DFT results

| compound | space group | theory | formation energy [eV/atom] | experimental value |
|---|---|---|---|---|
| ferberite (ferrous tungstate) | P2/c | RPBE | -1.63 | formation enthalpy = -1155 kJ/mol, or -1.9951 eV/atom (298 K) |